Calculations on the reaction of Si(OH)<sub>3</sub>-OH with HF in water that breaks the Si-O bond (2 further explicit waters, etchant at 1 mol/L, associative path) with LC-ωPBE-D3(BJ)/SMD//B3LYP-D4 (remark: this method missed its lab check; the change with temperature is unreliable) yield a base-10 logarithm of the per-bond Eyring rate in s⁻¹ at 80 °C and an etchant concentration of 1 mol L⁻¹ of 0.9.
Calculations on a free-standing (101) slab of polar orthorhombic (Pca21) HfO<sub>2</sub> with 8 cation layers (polar axis c, with 3 H2O taken up on each face per 36 Å² cell) with r2SCAN+rVV10 (remark: not checked against measurements; it may have no barrier to the lower form; only metastable) yield a distance between cation planes 7 and 8, counting from the positively polarised side of 1.862 Å.
With r2SCAN+rVV10//rev-vdW-DF2, we obtain for the reaction AlH(acac)* → Al(acac)* + H* on Ir(111) (acac: acetylacetonate) (remark: this method puts whole depositions too far uphill) a reaction energy at infinite separation of the adsorbed species of 0.11 eV.
With HSE06 ΔSCF on r2SCAN geometries, we obtain for an In atom (neighbours O at 2.13, 2.17, 2.19, 2.20 and 2.26 Å; H at 1.97 Å; nearest metal Zn at 3.14 Å; 1.97 Å from the defect) at an O vacancy holding one H (charge +1; as H on metal; the missing O was bonded to 3 In and 1 Ga; nearest metals In at 2.1 Å, In at 2.2 Å, Ga at 2.3 Å, In at 2.3 Å and Ga at 3.3 Å) in non-crystalline InGaZnO<sub>4</sub> (remark: not checked against measurements; a learned potential made the glass; without the cell's charged background, about 0.2 eV higher per unit of positive charge) an In 3d core-level binding energy shift relative to the In average in the defect-free film of 0.07 eV.
Calculations on an In atom (bonded to 5 O at 2.04 to 2.20 Å) (the lower in coupling of 2 such) in In-Ga-Zn oxide (amorphous, 1:1:2 metal atomic ratio) (defect-free, quenched sample 5) with DFT (r2SCAN) (remark: such values missed their lab check, which had only other elements; a learned potential made the glass) yield a ¹¹⁵In quadrupolar coupling constant C_Q of -227 MHz and an asymmetry parameter η of the electric field gradient tensor of 0.84.
Calculations on the reaction CCHCHC* + O* → CCHCC* + OH* on Rh(211) with harmonic transition-state theory on optB88-vdW//rev-vdW-DF2 (remark: the same calculation in rev-vdW-DF2 missed its lab check on barriers; the barrier may be too low, as DFT didn't follow the whole path) yield a log10 of the forward rate constant in s⁻¹ at 200 °C, per site at unit coverages of -2.7, a log10 of the forward rate constant in s⁻¹ at 300 °C, per site at unit coverages of 0.1, a log10 of the forward rate constant in s⁻¹ at 400 °C, per site at unit coverages of 2.1 and a log10 of the backward rate constant in site⁻¹ s⁻¹ at 300 °C and unit coverages of 3.8.
Calculations on Nb substituting for Ru at the basal ⟨a⟩ edge dislocation in Ru (space group P6<sub>3</sub>/mmc) (Burgers vector 1/3⟨11-20⟩, line along ⟨1-100⟩, glide plane (0001), one defect per 9.3 Å of line) with DFT (PBEsol) yield a shortest interatomic distance to Nb in the bulk crystal of 2.66 Å and a Löwdin atomic charge on Nb (bulk) of 0.15 e.
Calculations on a surface O atom (bonded to 2 Al, and to Si of the adsorbate; 0.4 Å above the adsorbate-free surface's top heavy atom) beside reacted SiMe3(OMe) (split into C3H9OSi (on Al and O) and CH3 (on Al)) on clean α-Al<sub>2</sub>O<sub>3</sub>(0001) (coverage 0.73 per nm²) with r2SCAN on r2SCAN+rVV10 geometries (remark: other products may be lower) yield a Q<sub>Bader</sub> of O (ground state) of -1.67 e and a Bader charge on core-ionised O, counting the hole's positive charge of -0.97 e.
With r2SCAN + T-matrix and Boltzmann transport, we obtain for In-site K in c-In<sub>2</sub>O<sub>3</sub> (S6-symmetric In site, charge -2, no free-carrier scattering, 1e20 defects/cm³, 300 K, relaxation-time approximation) (remark: this method missed its lab check on dopants that give free carriers; the defect's scattering is probably a little low; rough, as an atom is too loosely held to be harmonic) a frequency below which phonons contribute 50% of κ<sub>L</sub> of 1.4 THz and a MFP below which phonons contribute 50% of the lattice thermal conductivity of 120 nm.
Calculations on N-site B in wurtzite AlN (space group P6<sub>3</sub>mc) with DD-RSH-CAM yield a PL FWHM (300 K, hole capture, initial charge -1) of 0.57 eV.
With rev-vdW-DF2 with HSE06 band edges, we obtain for Ga on Zr's site in ZrO2 (space group P42/nmc) (with the pure elements as reservoirs) (remark: not checked against measurements) a defect formation enthalpy with the Fermi energy at midgap of 5.46 eV and a favoured charge state with the Fermi energy at the middle of the band gap of -1 e.
With RPBE ΔSCF on r2SCAN+rVV10 geometries, we obtain for a surface Cu atom (bonded to 9 Cu, and to O of the adsorbate; 0.1 Å above the adsorbate-free surface's top heavy atom) beside intact adsorbed tBuCOOH on bare Cu(111) slab (coverage 1.14 per nm²) (remark: its lab check passed, but had no case like this) a Cu 2p3/2 core-level binding energy (CLBE, Fermi-level reference, aligned to one measured peak) of 932.47 eV and a XPS chemical shift of Cu 2p3/2 from the substrate component of -0.34 eV.
With r2SCAN-D4/SMD//B3LYP-D4 with no outer waters, we obtain for the aqueous conversion of [Ta(C2H4O2)(OH)3(H2O)] (distorted octahedral, singlet, ligand bound by 2 alcohol O) to [Ta(C2H5O2)(OH)4] (octahedral, singlet, ligand bound by 1 alcohol O and 1 alcohol OH, protonated at coordinated alcohol O) (balanced by liquid water; ligand, in any protonation state: ethylene glycol) (remark: not checked against measurements) a standard Gibbs energy change (ΔG°, 25 °C) of 9.6 kJ mol⁻¹.
With RPBE//rev-vdW-DF2, we obtain for SiF<sub>3</sub>* ⟶ SiF<sub>2</sub>* + F* at the Si-terminated (011) facet of IrSi (lattice constants b < a < c) (remark: not checked against measurements) a reaction energy at infinite separation of the adsorbed species of -0.51 eV.
Calculations on gaseous Ru(CO)5 (name: pentacarbonylruthenium) with ωB97M-V without VV10//ωB97X-D3(BJ) yield a dipole moment μ of 0.00 D.
With PBE0-D3(BJ)//ωB97X-D3(BJ), we obtain for gaseous YCl3(OH2) (name: aquatrichloroyttrium) (remark: not checked against measurements) a vertical IP of 10.50 eV, an adiabatic ionisation potential (AIP) of 9.83 eV, an EA (vertical) of 0.64 eV, an AEA of 0.83 eV and an E(neutral) − E(anion) at the anion's equilibrium geometry of 1.48 eV.
With rev-vdW-DF2, we obtain for adsorbed Ta(CO)<sub>2</sub> on Si-terminated TaSi<sub>2</sub>(10-12) a net Bader charge of the adsorbate of 0.38 e, a ΔWF on adsorption, 1.53 nm² per adsorbate of 0.14 eV and a highest harmonic vibrational frequency of the adsorbate of 1964 1/cm.
With HSE06 on r2SCAN geometries, we obtain for a Zn atom (bonded to 5 O at 2.01 to 2.10 Å) in In-Ga-Zn oxide (amorphous, 3:1:1 metal atomic ratio) (defect-free, quenched sample 4) (remark: such values missed their lab check; a learned potential made the glass) a C_Q(⁶⁷Zn) of 8.8 MHz.
Calculations on a C atom (bonded to 2 H and 2 C; one of 2 alike) of intact adsorbed BuNH2 on bare TiN (100) substrate (coverage 0.86 per nm²) with r2SCAN ΔSCF on r2SCAN+rVV10 geometries (remark: not checked against measurements; the hole is probably overscreened in this small cell) yield a core-level C 1s binding-energy shift (relative to C bonded to 2 H and 2 C in gaseous BuNH2, 1.52 and 1.52 Å from its heavy neighbours, after adding the adsorbate-free surface's work function) of -1.32 eV and a final-state (screening) part of the C 1s shift (relative to C bonded to 2 H and 2 C in gaseous BuNH2, 1.52 and 1.52 Å from its heavy neighbours, after adding the adsorbate-free surface's work function) of -1.98 eV.
Calculations on the gas-phase reaction YCp2(OEt) → YCp2 + OEt with PBE0-D3(BJ) yield an Y-O internuclear distance to the outgoing ligand in the undissociated reactant of 2.015 Å, a cumulative Wiberg-Mayer bond order of the leaving ligand to the remaining fragment of 0.95, a relaxed force constant (1/compliance constant) of the scissile bond of 288 N/m, a sum of Bader atomic charges over the leaving ligand in the reactant of -0.73 e and an electronic dissociation energy to frozen fragments of 477 kJ mol⁻¹.
Calculations on interstitial Si in β-Si3N4 (space group P63/m) (charge -1, Cs symmetry, atom: the defect's Si, with 1 N and 2 Si as neighbours) with RPBE at r2SCAN's lattice yield an Einstein frequency along the stiffest axis (all other atoms fixed) of 386 1/cm.
Calculations on a C atom (bonded to 3 H and Si; one of 3 alike) of intact adsorbed SiHMe3 on bare NiAl(110) (coverage 1.08 per nm²) with r2SCAN ΔSCF on r2SCAN+rVV10 geometries (remark: its lab check passed, but had no case like this; the hole is probably overscreened in this small cell) yield a C 1s core-level binding energy (CLBE, Fermi-level reference, aligned to one measured peak) of 284.44 eV.
With ωB97M-V//r2SCAN+rVV10, we obtain for the reaction O-H* + HfCl4 → O-HfCl3* + HCl at a full inhibitor layer of butyl(dimethylamino)dimethylsilane (bound by SiMe2(nBu)(NMe2) + H* → SiC6H15* + C2H7N; 2.1 per nm²) on amorphous SiO<sub>2</sub> with 4.1 OH/nm² (1.45 nm² cell) (remark: not checked against measurements; an unconfirmed saddle; one patch of a glass that a learned potential made; the slab has a lower form) an apparent activation energy relative to the separated reactants of -0.01 eV, a surface reaction barrier starting from the adsorbed state of 0.95 eV and an E<sub>TS</sub>(inhibited) − E<sub>TS</sub>(uninhibited), each at its best site of 0.70 eV.
Calculations on the gas-phase dissociative ionization e⁻ + AsH(iPr) → As(iPr) + H⁺ + 2 e⁻ with r2SCAN-D4//ωB97X-D3(BJ) (remark: not checked against measurements) yield a 0 K thermochemical limit for the reaction of 16.51 eV.
With r2SCAN+rVV10, we obtain for the reaction SiH4(g) → SiH3* + H* (dissociative adsorption) at the two atoms of one dimer (bare Si and bare Si) on clean Si(001)-2×1, with one Sb atom in the nearest like top site that isn't bonded to the site (2.36 nm² cell) (remark: this method missed its lab check on barriers) a barrier height referenced to the adsorbed state of 0.23 eV, a TS energy vs. separated reactants of -0.14 eV, a barrier for the reverse reaction of 2.18 eV and an overall kinetic barrier (largest cumulative energy climb between any state and a later one) of 0.23 eV.
Calculations on Pca2₁ Hf<sub>0.5</sub>Zr<sub>0.5</sub>O<sub>2</sub> with 3.12% Mg on cation sites, compensated by vacancies on 1.56% of O sites ((111) film at -3% biaxial strain, one quasi-random Zr16Hf15MgO63 cell, uniform polarization reversal through the tetragonal structure) with r2SCAN+rVV10 (remark: this method missed its lab check; the tetragonal structure is no minimum here, so the path may pass by others; real films switch at far lower fields) yield an intrinsic coercive field from the maximum slope of the switching path, forward of 8.9 MV/cm and an intrinsic coercive field from the maximum slope of the switching path, backward of 7.0 MV/cm.
Calculations on V_O near the a-HfO<sub>2</sub>/a-InGa<sub>3</sub>Zn<sub>2</sub>O<sub>8</sub> interface (2.5 Å into the amorphous InGa3Zn2O8 from interface 1, total charge +2, reaction: H in the O vacancy + H on a nearby anion → the vacancy + H2) with HISS + transition-state theory with a kT/h prefactor (remark: one path at one site in one model; not checked against measurements) yield a decadic logarithm of the forward rate constant in 1/s, corrected for zero-point energy, at 125 °C of 5.6, a decadic logarithm of the forward rate constant in 1/s, corrected for zero-point energy, at 400 °C of 8.8, a log10 of the backward rate constant in s⁻¹, including ZPE correction, at 125 °C of 10.7 and a log10 of the backward rate constant in s⁻¹, including ZPE correction, at 400 °C of 11.8.
Calculations on C-site Te in 3C-SiC (charge +1, 1 unpaired electron, no free-carrier scattering, 1e20 defects/cm³) with PBEsol (partly with r2SCAN force constants) + T-matrix and Boltzmann transport (remark: the same calculation in r2SCAN missed its lab check on dopants that give free carriers; the defect's scattering is probably a little low; leaves out scattering by the defect's spin or reorientation; may not be converged in the phonon mesh) yield a loss of lattice thermal conductivity (LTC) at 300 K of 66 % and a 1/κ<sub>defective</sub> − 1/κ<sub>pristine</sub> at 300 K of 4.0 m K/kW.
With ωB97M-V//r2SCAN+rVV10, we obtain for the reaction LiH* → Li vacancy + LiH(g) at a top Li atom (originally bonded to 5 F) on (100) facet of LiF (1.18 nm² cell) (remark: not checked against measurements) a ΔE<sub>des</sub> of the etch product of 3.57 eV.
Calculations on the reaction O-H* + MoCl5 → O-MoCl4* + HCl at a full inhibitor layer of bis(dimethylamino)dimethylsilane (bound by SiMe2(NMe2)2 + H* → SiC4H12N* + C2H7N; 2.0 per nm²), less one molecule per cell, on amorphous TiO<sub>2</sub> with 4.1 OH/nm² (1.46 nm² cell, gas at 10 Pa) with transition-state theory on r2SCAN+rVV10 (remark: not checked against measurements; one patch of a glass that a learned potential made; with estimated vibrations) yield an Arrhenius activation energy for reaction from the adsorbed state (400 °C) of 1.06 eV, a log10 A (s⁻¹), reaction from the adsorbed state, 400 °C of 13.2, a log10 of the first-order rate constant for reaction of the adsorbed species, in s⁻¹, at 400 °C of 5.2, a log10 k<sub>r</sub> (reverse reaction, k<sub>r</sub> in s⁻¹) at 400 °C of 7.7 and a log10 of the reactive sticking coefficient at 400 °C of -1.0.
Calculations on Si substituting for W at the coincidence interface of tetragonal WSi2(110) with Si-terminated 3C-SiC(111) (substituting for W 1.3 Å from the interface plane, one antisite atom per 0.71 nm², matched at 4:9 surface cells, rotated by 0.2°, SiC strained by -1.7% and -2.5%) with DFT (r2SCAN) (remark: not checked against measurements; an idealized interface, with no sites tried inside the SiC) yield an impurity segregation energy with respect to a substitutional lattice site in bulk WSi<sub>2</sub> (negative if bound) of -3.10 eV.
Calculations on wurtzite AlN with Ca on 4.17% of the cation sites and Sn on 4.17% of the cation sites (stress-free, one quasi-random Al44Ca2Sn2N48 cell, single domain) with r2SCAN+rVV10 yield a clamped-ion contribution to the piezoelectric constant e33 of -0.44 C m⁻², an ion-relaxation contribution to e33 of 1.99 C m⁻² and an elastic stiffness coefficient C33, clamped-ion contribution of 448 GPa.